Q: What does r2SCAN+U give for manganese oxide (Mn3O4) [Pbam, no. 55]?
A: The theoretical smallest valence-to-conduction band separation at the same k-point is 1.16 eV.

Task: estimate the r2SCAN+U result for V3O7 [P1].
Answer: E_form -2.3 eV/atom
When V3O7 (C2/c) is measured, the formation enthalpy is -2327.9 kJ/mol (298 K).

Q: What does r2SCAN+rVV10 give for B2O3 [C2, no. 5]?
A: The E_form is -2.5 eV/atom.
Measurements on B2O3 (hexagonal, P3121) find a formation enthalpy of -1273.5 kJ/mol (298 K).

Task: estimate the DFT (PBE) result for PrB2 [P6/mmm].
Answer: bulk modulus B_0 134 GPa